DFT results

Compound & System & Method & Remark & Result \\
\hline
amorphous indium-gallium oxide (1:5 In:Ga) & Ga atom (bonded to 4 O; 2.74 Å from the defect) at an O vacancy holding one H (charge +1; as H on metal; the missing O was bonded to 1 In and 2 Ga; nearest metals Ga at 1.7 Å, In at 2.2 Å, Ga at 2.8 Å, Ga at 3.0 Å and Ga at 3.3 Å) & LAK on r2SCAN geometries & such values missed their lab check; a learned potential made the glass; includes a lasting rearrangement of the glass & ⁷¹Ga quadrupole coupling constant (C_Q) 24.7 MHz \\
amorphous Ga-Zn oxide (Ga:Zn = 2:1) & Ga atom (bonded to 4 O; 3.00 Å from the defect) at an O vacancy holding one H (charge -1; as H on metal; the missing O was bonded to 2 Ga and 2 Zn; nearest metals Ga at 1.8 Å, Zn at 2.1 Å, Zn at 2.1 Å, Ga at 2.4 Å and Ga at 3.3 Å) & HSE06 on r2SCAN geometries & such values missed their lab check; a learned potential made the glass; metals trap two of the electrons; includes a lasting rearrangement of the glass & ⁷¹Ga quadrupole coupling constant (C_Q) 11.2 MHz \\
amorphous gallium-zinc oxide (5:1 Ga:Zn) & Ga atom (bonded to 4 O; 2.93 Å from the defect) at an O vacancy (charge 0; the missing O was bonded to 3 Ga; nearest metals Ga at 1.5 Å, Ga at 1.7 Å, Ga at 2.9 Å, Ga at 3.0 Å and Zn at 3.5 Å) & LAK on r2SCAN geometries & such values missed their lab check; a learned potential made the glass & ⁷¹Ga quadrupole coupling constant (C_Q) 9.0 MHz \\
amorphous mixed oxide of indium, gallium and zinc in the atomic proportions 1:4:1 & Ga atom (bonded to 4 O; 3.04 Å from the defect) at interstitial H (charge -1; as a hydroxyl; nearest metals Ga at 2.4 Å, Ga at 2.5 Å, Ga at 2.6 Å, Ga at 3.0 Å and In at 3.1 Å) & HSE06 on r2SCAN geometries & such values missed their lab check; a learned potential made the glass; metals trap two of the electrons, and in HSE06 such forms are almost never as stable as charge +1 & ⁷¹Ga quadrupole coupling constant (C_Q) -33.0 MHz \\
amorphous gallium-zinc oxide (1:1 Ga:Zn) & Ga atom (bonded to 4 O; 3.20 Å from the defect) at an O vacancy with one H 2.8 Å away (charge -1; as H on metal; the missing O was bonded to 2 Ga and 1 Zn; the metals nearest to the vacant site are Ga at 1.5 Å, Zn at 1.9 Å, Ga at 2.1 Å, Zn at 3.3 Å and Ga at 3.4 Å) & DFT (r2SCAN) & such values missed their lab check; a learned potential made the glass; metals trap two of the electrons & ⁷¹Ga quadrupole coupling constant (C_Q) -18.3 MHz; electric field gradient asymmetry parameter 0.23 \\
amorphous indium-gallium oxide (1:1 In:Ga) & Ga atom (bonded to 4 O; to 5 O without the defect; 2.83 Å from the defect) at an O vacancy holding one H (charge +1; as H on metal; the missing O was bonded to 1 In and 2 Ga; nearest metals Ga at 1.6 Å, In at 2.2 Å, Ga at 2.8 Å, In at 3.4 Å and Ga at 3.6 Å) & LAK on r2SCAN geometries & such values missed their lab check; a learned potential made the glass; includes a lasting rearrangement of the glass & ⁷¹Ga quadrupole coupling constant (C_Q) 11.1 MHz \\
a-Ga$_{2}$O$_{3}$ & Ga atom (bonded to 4 O; 3.81 Å from the defect) at an O vacancy holding one H (charge +1; as H on metal; the missing O was bonded to 3 Ga; nearest metals Ga at 1.9 Å, Ga at 2.0 Å, Ga at 2.4 Å, Ga at 2.8 Å and Ga at 3.6 Å) & LAK on r2SCAN geometries & such values missed their lab check; a learned potential made the glass & ⁷¹Ga quadrupole coupling constant (C_Q) 28.2 MHz \\
amorphous indium-gallium oxide (1:2 In:Ga) & Ga atom (bonded to 5 O; 3.64 Å from the defect) at an O vacancy holding one H (charge +1; as H on metal; the missing O was bonded to 3 Ga; nearest metals Ga at 1.9 Å, Ga at 1.9 Å, Ga at 2.6 Å, In at 3.2 Å and Ga at 3.3 Å) & DFT (r2SCAN) & such values missed their lab check; a learned potential made the glass & ⁷¹Ga quadrupole coupling constant (C_Q) -17.1 MHz; electric field gradient asymmetry parameter 0.29 \\
amorphous mixed oxide of indium, gallium and zinc in the atomic proportions 2:3:1 & Ga atom (neighbours O at 1.88, 1.96, 1.97 and 1.98 Å; H at 1.66 Å; nearest metal Zn at 2.91 Å; 1.66 Å from the defect) at an O vacancy holding one H (charge +1; as H on metal; the missing O was bonded to 1 In, 2 Ga and 1 Zn; nearest metals Ga at 2.0 Å, Zn at 2.1 Å, In at 2.3 Å, Ga at 2.4 Å and Ga at 3.4 Å) & DFT (r2SCAN) & such values missed their lab check; a learned potential made the glass; includes a lasting rearrangement of the glass & ⁷¹Ga quadrupole coupling constant (C_Q) 20.1 MHz; electric field gradient asymmetry parameter 0.77 \\